At the optB86b-vdW level, neutral antisite P on the Ni sublattice (P_Ni) in tetragonal NiSiP2 in P-4m2, No. 115 (periodic cell with 32 atoms) shows a DOS near E_F (about ±0.4 eV) of 0.344 states/eV per atom.
At the DFT-HSE06 level, a (100)-oriented surface of orthorhombic ZrPd2Cu in Pmmn, No. 59 (9.1 Å thick film) shows a computed energy gap of 0.00 eV.
According to DFT-PBEsol, the (11-20) surface of In4AlN2As3 in R3m (3.9 Å film) has a γ_surf of 0.36 J m-2.
According to DFT-PBEsol, a neutral missing Pd atom (V_Pd) in rhombohedral Pd2AuBi4 in R-3m, No. 166 (periodic cell with 28 atoms) has a DOS near E_F (about ±0.4 eV) of 0.441 states/eV per atom.
At the DFT-HSE06 level, Cd2SnS2Se in P3m1 shows a computed maximum bandgap in the neighbourhood of the Fermi energy of 0.429 eV and a computed energy gap between occupied and unoccupied states of 0.429 eV.
At the optB88-vdW level, Pb substituting for Sn (8-fold site) in Zr5Sn4 in P63/mcm (12.5% Pb) shows a DOS near E_F (about ±0.4 eV) of 0.620 states/eV per atom.
At the PET-OMAD-S (machine-learned potential) level, a neutral Sb-on-Ge antisite (site 2 of 2) in La8Ge5Sb in I-4 (28-atom cell, from the pure elements) shows a formation enthalpy of -0.68 eV.
According to HISS, a (101)-oriented surface of tetragonal Y3CuZn2 in P4/mmm, No. 123 (13.2 Å thick film) (remark: doubtful: it includes the strain energy of another functional's geometry) has a γ_surf of 1.43 J m-2.
According to DFT-r2SCAN, a substitutional Te impurity at the Br site (Te_Br) (site 3 of 5) in rhombohedral Li4CuBr5 in R3m, No. 160 (substituted fraction x = 1/15) has a substitutional energy of 1.40 eV.
At the r²SCAN+rVV10 level, a substitutional Ga impurity at the Zn site (Ga_Zn) (4-fold site) in triclinic CrZnSF5 in P1, No. 1 (substituted fraction x = 1/4) (remark: doubtful: the cell isn't fully relaxed) shows a net spin magnetic moment per cell of 11 μB and a largest local magnetic moment (spin contribution) of 2.540 μB.
According to DFT-HSE06, the (100) surface of NbNiSi in P4/nmm (7.1 Å film) has a computed energy gap of 0.00 eV.
According to BEEF-vdW, a substitutional vanadium impurity at the Nb site (12-fold site) in tetragonal Nb5As4 in I4/m, No. 87 (substituted fraction x = 1/15) has a DOS near E_F (about ±0.4 eV) of 0.456 states/eV per atom.